r2SCAN run on LaCuZnP2(01-12) surface in P3m1 finished: surface energy = 0.7 J m-2
r2SCAN run on HfWRe2N6(100) surface in Amm2 finished: surface energy = 2.4 J m-2